Calculated properties

Q: What does HSE give for CuGe2P3 in Imm2?
A: The calculated E_gap is 0.34 eV.
In experiments on CuGe2P3 (phase not stated), the band gap is 0.9 eV (298 K).

Q: What does HSE give for LiMgTa2O4F in P-6c2?
A: The calculated E_gap is 2.69 eV.

Task: estimate the HSE result for triclinic CsSbTe4 in P-1.
Answer: calculated E_gap 0.96 eV

Task: estimate the HSE result for cubic BaF2 in Fm-3m.
Answer: calculated E_gap 8.76 eV
Experimentally, BaF2 (Fm-3m) has a band gap of 11.0 eV (cubic fluorite).

Task: estimate the r²SCAN result for TlLaSe2 in R-3m.
Answer: calculated E_gap 2.01 eV

Q: What does HSE give for tetragonal Be2GeO4 in I-42m?
A: The calculated E_gap is 6.22 eV.

Q: What does HSE give for Be3CrN4 in P-43m?
A: The calculated E_gap is 2.91 eV.

Q: What does r²SCAN give for monoclinic Pb2Bi2O7 in Cc?
A: The calculated E_gap is 0.85 eV.